We ran r2SCAN meta-GGA on a single K impurity in porous organosilicate glass (SiCOH) with methyl groups numbering two-thirds of the Si atoms (q = 0 e, averaged over the simulation cells) (remark: the glass is a bond-switching model; charge or spin leaves the guest in some cells) and found that its K Bader charge, transition-state configuration of migration is 0.45 e, its total magnetization at the diffusion saddle point is 1 Bohr magnetons, its d_min(K–X), X = any atom, migration saddle point is 2.94 Å and its strain energy of the glass at the transition state of migration is 0.13 eV.

We ran DD-PBE0 on an interstitial N₂ in amorphous InGaZnO_x (In:Ga:Zn = 2:1:2) (void-adjacent sites (mean), Fermi energy at the CB minimum, w.r.t. N₂ gas) (remark: a learned potential made the glass; not checked against measurements; without dispersion) and found that its energy of formation for charge state 0 is 1.23 eV.